Simulation summary

Q: What does PBEsol give for an interstitial As atom (As_i) in diamond-cubic Ge (charge state -1) (remark: from a small supercell, whose images affect the defect strongly; the host's gap nearly or wholly closes in this functional)?
A: The stretching force constant between As and Ge (the 7th nearest Ge) is 0.5 eV/Å².